Calculated properties

crystal & symmetry & system & functional & remark & result \\
\hline
TiPd5Zn & P4/mmm & - & TPSS & - & density of states within about 0.2 eV of the Fermi level 0.730 states/eV per atom \\
YInLi$_2$Se$_4$ & P2/m, #10 & - & DFT (PBEsol) & - & formation energy -1.2 eV per atom \\
BaCl4 & P-1 & - & HSE06 hybrid DFT & - & calculated band gap 4.1 eV \\
TlRu$_2$Sc$_3$ & P4/mmm, #123 & - & SG4 & - & density of states within about 0.4 eV of the Fermi level 0.461 states/eV per atom \\
D022 vanadium trialuminide & - & -0.5% biaxial strain parallel to (110) & HSE06 hybrid DFT & - & volume 14 Å³ per atom \\
ZnMgSe$_2$ & Pmn2$_1$, #31 & in the unit cell of MgCdSe$_2$ & r2SCAN meta-GGA & - & lowest optical phonon at the zone centre (negative if imaginary) -25.92 cm⁻¹ \\
scheelite-type ScVO4 & I41/a & +2% biaxial strain in the (110) plane & PET-OMAD-S (machine-learned potential) & - & energy relative to the unstrained cell 3.725 meV/atom; mean in-plane stress, positive in tension 2.886 GPa \\
Tl$_3$Ag$_3$Te$_4$Se$_2$ & C2/m, #12 & - & DFT-LDA & doubtful: it includes the strain energy of another functional's geometry & energy of mixing from AgTlSe2 and AgTlTe2 in the R-3m structure 5.806 meV/atom \\